Calculated properties

crystal, case, method, a_iso(¹⁴N) [MHz], ¹⁴N dipolar HFCC A_dip (A∥ = A_iso + 2A_dip) [MHz], ¹⁴N quadrupole coupling constant e²qQ/h [MHz], Voronoi atomic spin population ρ [electrons]
alpha-GaN, "Ge–N defect pair (Ge_Ga–Nᵢ), charge +1, spin 1/2, about C1 symmetry, nucleus: N with 4 Ga at 1.93 to 1.96 Å, 2.82 Å from the atom with the most spin", DD-PBE0 on HSE06 geometries, 8.20, 2.05, 0.46, 0.037
hexagonal BN, "Si–vacancy defect pair (SiB–VB), at the measured lattice, charge -1, spin 1/2, about C1 symmetry, nucleus: N with 2 B at 1.39 Å, 2.61 Å from the atom with the most spin", DD-PBE0 on HSE06 geometries, 70.3, 12.6, 1.15, 0.253
2H-AlN, "Li–Mg defect pair (LiAl–MgAl), charge -1, spin 1, about Cs symmetry, nucleus: N with 2 Al at 1.85 Å, 1 Mg at 2.02 Å and 1 Li at 2.15 Å, with the most spin", PBEsol on HSE06 geometries, 6.91, 12.6, 4.28, 0.632